Computed values

Within r2SCAN+U, SrMnSiO5 (space group Pnma) is found to have a density of 4.81 g cm⁻³.
HgNiO3 (space group R-3) was studied in r²SCAN, where its density equals 8.95 g cm⁻³ and its cohesive energy equals 3.35 eV atom⁻¹.
Within r2SCAN+rVV10, Ba2Mn2ZnAs2Te2 (space group P-4m2) is found to have an atomic volume of 27.1 Å³ per atom.
CuCo2Se3 (space group Cmcm) was studied in r2SCAN+rVV10, where its maximum on-site magnetic moment equals 1.59 μB, its magnetization equals 0.00 T, its abs(P(E_F)) equals 0.00 % and its energy change from FM to the most stable non-FM ordering equals -63 meV per magnetic atom.
Within r²SCAN, MnNi2 (space group Immm) is found to have an atomic volume of 11.4 Å³ per atom.
Within r2SCAN+rVV10, SrCdI4 (space group Cmcm) is found to have a shear modulus of elasticity of 5 GPa and an elastic modulus (E) of 13 GPa.
Within r²SCAN, SrMg2Ge (space group P4/nmm) is found to have a magnetization M of 0.00 μ_B/atom.
Cs3OsO4 (space group I4/mmm) was studied in HSE, where its calculated smallest direct gap equals 1.61 eV.
Experimentally, CsPO3 (phase not stated) has a formation enthalpy of -296.7 kcal/mol (298 K). CsPO3 (space group Pnma) was studied in r2SCAN0, where its heat of formation equals -2.48 eV atom⁻¹.
Within r2SCAN+U, Ca3ZnCoO6 (space group Cc) is found to have a maximum on-site magnetic moment of 2.20 μB, a magnetization of 0.00 T and an energy change from FM to the most stable non-FM ordering of -8 meV per magnetic atom.
Within r2SCAN+rVV10, the (100) surface of SbAs (space group Pbam) is found to have an E_vac − E_VBM of 4.22 eV.
SrHf2CoP4 (space group R-3m) was studied in r²SCAN, where its magnetization M equals 0.00 μ_B/atom.